First-principles data

We ran r2SCAN with HSE06 band edges on Al on Pb's site in BaPbF6 [R-3] (remark: further charges may be stable) and found that its no. of unpaired e⁻ (charge 0) is 1 and its no. of unpaired e⁻ (charge -1) is 0.00.
When a F self-interstitial in strontium nitride fluoride [Fd3̄m, no. 227] is calculated with r2SCAN with HSE06 band edges (remark: further charges may be stable), the no. of unpaired e⁻ (charge 0) is 1 and the no. of unpaired e⁻ (charge -1) is 0.00.
When O-site S in rutile germanium(IV) oxide is calculated with r2SCAN with HSE06 band edges, the no. of unpaired e⁻ (charge +2) is 0.00, the no. of unpaired e⁻ (charge +1) is 1 and the no. of unpaired e⁻ (charge 0) is 0.00.
When Zn-site Cr in zinc telluride is calculated with r2SCAN+rVV10 with HSE06 band edges (remark: further charges may be stable), the no. of unpaired e⁻ (charge +1) is 3, the no. of unpaired e⁻ (charge 0) is 4 and the no. of unpaired e⁻ (charge -1) is 5.